Simulation summary

With MACE-MPA-0 (machine-learned potential), we obtain for ordered Hf0.5Zr0.5O2 [No. 65] an energy relative to the C2/m structure of -39.78 meV/atom.

With LDA, we obtain for ordered Mg0.5Zn0.5O [No. 156] (remark: doubtful: it includes the strain energy of another functional's geometry) an energy relative to the C2/m structure of 13.33 meV/atom.